Crystal & Case & Method & Remark & Change in adsorption energy relative to the clean surface (positive = weaker binding) [eV] \\
\hline
NH$_2$NH on Ir(111) with 2.5 Me-amd nm⁻² preadsorbed & 1.61 nm² cell, Me-amd: N,N'-dimethylacetamidinate & optB88-vdW//rev-vdW-DF2 & the same calculation in rev-vdW-DF2 missed its lab check on clean surfaces; the clean surface's cell may differ in width & 0.53 \\
CH3O adsorbed on Ru(10-15) precovered with 1.2 dmpd per nm² & 1.69 nm² cell, dmpd: 2,4-dimethylpentadienyl & rev-vdW-DF2 & this method missed its lab check on clean surfaces; the clean surface's cell may differ in width & 0.13 \\
SiH$_3$ adsorbate on Mo(110) precovered with acetylacetonate (acac) at an areal density of 1.7 nm⁻² & 1.75 nm² cell, acac: acetylacetonate & optB88-vdW//rev-vdW-DF2 & the same calculation in rev-vdW-DF2 missed its lab check on clean surfaces; an adsorbed state may be short-lived; the search may have missed a lower arrangement of the layer; the clean surface's cell may differ in width & -0.03 \\